Mg-substituted polar orthorhombic HfO2 with Mg on 6.25% of cation sites and 3.12% of the O sites vacant to compensate it, (111) layer biaxially strained by 0%, one Hf30Mg2O62 quasirandom cell, no configurational averaging
functional: r2SCAN+rVV10
average QTAIM atomic charge of Mg: 1.77 e
average QTAIM atomic charge of Hf: 2.72 e
average QTAIM atomic charge of O: -1.38 e

polar orthorhombic (Pca21) ZrO2 with Mg on 6.25% of the cation sites and compensating vacancies on 3.12% of the O sites, (001) film at 0% biaxial strain, one quasi-random Zr30Mg2O62 cell
functional: r2SCAN+rVV10
remark: the polar phase is strongly distorted
average QTAIM atomic charge of Mg: 1.77 e
average QTAIM atomic charge of Zr: 2.68 e
average QTAIM atomic charge of O: -1.36 e

Mg-substituted polar orthorhombic HfO2 with Mg on 3.12% of cation sites and 1.56% of the O sites vacant to compensate it, (111) layer biaxially strained by -2%, one Hf31MgO63 quasirandom cell, no configurational averaging
functional: r2SCAN+rVV10
average QTAIM atomic charge of Mg: 1.76 e
average QTAIM atomic charge of Hf: 2.72 e
average QTAIM atomic charge of O: -1.37 e

antipolar Pbca phase of ZrO2 with Mg substituted on 3.12% of the cation sites and 1.56% of the O sites vacant for charge compensation, εxx = εyy = +2% referred to the polar phase's (111) plane, this phase's own lowest-energy orientation, one SQS realization, Zr31MgO63
functional: r2SCAN+rVV10
average QTAIM atomic charge of Mg: 1.77 e
average QTAIM atomic charge of Zr: 2.69 e
average QTAIM atomic charge of O: -1.35 e

antipolar Pbca phase of Hf0.5Zr0.5O2 with Mg substituted on 9.38% of the cation sites and 4.69% of the O sites vacant for charge compensation, fully relaxed Zr15Hf14Mg3O61 supercell, one special quasi-random structure
functional: r2SCAN+rVV10
average QTAIM atomic charge of Mg: 1.77 e
average QTAIM atomic charge of Hf: 2.71 e
average QTAIM atomic charge of Zr: 2.68 e
average QTAIM atomic charge of O: -1.37 e

antipolar Pbca phase of HfO2 with Mg substituted on 3.12% of the cation sites and 1.56% of the O sites vacant for charge compensation, fully relaxed Hf31MgO63 supercell, one special quasi-random structure
functional: r2SCAN+rVV10
average QTAIM atomic charge of Mg: 1.77 e
average QTAIM atomic charge of Hf: 2.73 e
average QTAIM atomic charge of O: -1.37 e

planar-constrained hexagonal h-ZnO with 66.7% of the cations replaced by Mg, Mg32Zn16O48 SQS supercell, one configuration, coherent with wurtzite (0001) at +2% biaxial strain
functional: r2SCAN+rVV10
average QTAIM atomic charge of Mg: 1.74 e
average QTAIM atomic charge of Zn: 1.29 e
average QTAIM atomic charge of O: -1.59 e

Hf0.5Zr0.5O2:Mg (3.12 cat%) in the monoclinic P21/c phase with compensating V_O on 1.56% of sites, εxx = εyy = 0% referred to the polar phase's (111) plane, this phase's own lowest-energy orientation, one SQS realization, Zr16Hf15MgO63
functional: r2SCAN+rVV10
remark: the monoclinic phase is strongly distorted
average QTAIM atomic charge of Mg: 1.77 e
average QTAIM atomic charge of Hf: 2.73 e
average QTAIM atomic charge of Zr: 2.69 e
average QTAIM atomic charge of O: -1.36 e

Mg-substituted ZnO (layered hexagonal, no buckling allowed, 25 cation% Mg in total, packed plane by plane into adjoining basal planes), supercell of Zn36Mg12O48, σij = 0 for all components
functional: r2SCAN+rVV10
average QTAIM atomic charge of Mg: 1.74 e
average QTAIM atomic charge of Zn: 1.31 e
average QTAIM atomic charge of O: -1.42 e

centrosymmetric orthorhombic (Pbcn) HfO2 with Mg dopants on 6.25% of the metal sites and dopant-compensating vacancies on 3.12% of the O sites, fully relaxed Hf30Mg2O62 supercell, one special quasi-random structure
functional: r2SCAN+rVV10
average QTAIM atomic charge of Mg: 1.76 e
average QTAIM atomic charge of Hf: 2.73 e
average QTAIM atomic charge of O: -1.38 e

tetragonal (P42/nmc) Hf0.5Zr0.5O2 with Mg on 3.12% of the cation sites and W on 3.12% of the cation sites, stress-free, one quasi-random Hf15Zr15MgWO64 cell
functional: r2SCAN+rVV10
average QTAIM atomic charge of Mg: 1.77 e
average QTAIM atomic charge of Hf: 2.74 e
average QTAIM atomic charge of Zr: 2.70 e
average QTAIM atomic charge of W: 3.10 e
average QTAIM atomic charge of O: -1.35 e

tetragonal (P42/nmc) ZrO2 with Mg on 6.25% of the cation sites and compensating vacancies on 3.12% of the O sites, stress-free, one quasi-random Zr30Mg2O62 cell
functional: r2SCAN+rVV10
average QTAIM atomic charge of Mg: 1.77 e
average QTAIM atomic charge of Zr: 2.69 e
average QTAIM atomic charge of O: -1.36 e

planar-constrained hexagonal h-ZnO with 58.3% of the cations replaced by Mg, fully relaxed Mg28Zn20O48 supercell, one special quasi-random structure
functional: r2SCAN+rVV10
average QTAIM atomic charge of Mg: 1.74 e
average QTAIM atomic charge of Zn: 1.29 e
average QTAIM atomic charge of O: -1.55 e